## Zr2HfO6 [R-3m, #166]
r²SCAN results
density: 6.74 g/cm³
energy above competing phases: 258 meV/atom
cohesive energy: 7.37 eV/atom

## IrOs3B4 [P-6m2, #187]
r²SCAN results
density: 16.10 g/cm³
energy above competing phases: 20 meV/atom
cohesive energy: 7.28 eV/atom
states at Fermi level: 0.24 per eV per atom

## MgBa3O4 [P4/nmm, #129]
r²SCAN results
density: 5.70 g/cm³
energy above competing phases: 18 meV/atom
cohesive energy: 5.19 eV/atom

## AlGaFe [I4mm, #107]
r²SCAN results
density: 6.53 g/cm³
energy above competing phases: 68 meV/atom
cohesive energy: 3.82 eV/atom
states at Fermi level: 0.03 per eV per atom

## MnCoGe2 [P21/m]
r²SCAN results
density: 7.40 g/cm³
energy above competing phases: 100 meV/atom
cohesive energy: 4.01 eV/atom
states at Fermi level: 0.48 per eV per atom

## HfAl2S5 [Cmc2_1, #36]
r²SCAN+rVV10 results
density: 3.71 g/cm³
energy above competing phases: 55 meV/atom
cohesive energy: 5.10 eV/atom

## LaSi3As5 [P2_1, #4]
r²SCAN+rVV10 results
density: 4.78 g/cm³
energy above competing phases: 102 meV/atom
cohesive energy: 4.17 eV/atom

## Be2ScB12 [Fm-3m, #225]
r²SCAN results
density: 3.00 g/cm³
energy above competing phases: 348 meV/atom
cohesive energy: 5.65 eV/atom
states at Fermi level: 0.10 per eV per atom